{"formula": "rearranged form of amorphous HfO2 with F, then modified (added HF: 5.0 per nm²)", "case": "recoil ejection of HF from the surface, 1.19 nm² cell, 0 K, initial velocity along the outward normal given to the whole HF unit, which is anchored by 1 F-Hf bond and whose F sits 2.49 Å below the top atom", "xc": "r²SCAN+rVV10 on r²SCAN geometries", "remark": "not checked against measurements; a learned potential made the glass", "energy cost of removing a neutral HF group with both fragment and surface held rigid [eV]": 1.97}
{"formula": "Si0.5Ge0.5(100)-(2×1) fully H-terminated on the dimers, with 6.5 F per nm² on former H sites", "case": "recoil ejection of F from the surface, outermost F coordinated to 1 Si of the surface, kicked straight out along the normal, lateral cell area 1.22 nm², 0 K", "xc": "HSE06 on r²SCAN geometries", "remark": "not checked against measurements", "frozen-geometry removal energy E_rem of neutral F [eV]": 6.54}